{"formula": "RbCaH3", "sg": "Pm-3m", "case": "Y substituting for Ca, 25% Y", "xc": "WC", "remark": "doubtful", "total magnetic moment per cell [μB]": 0.001, "max. atomic spin moment m_s [μB]": 0.000}
{"formula": "orthorhombic SrSnO3", "sg": "Imma, no. 74", "case": "Mo_Sn defect, 1 out of 8", "xc": "LDA+U", "remark": "doubtful: the k-mesh, or the interpolation on it, may be too coarse", "total magnetic moment per cell [μB]": 1.926}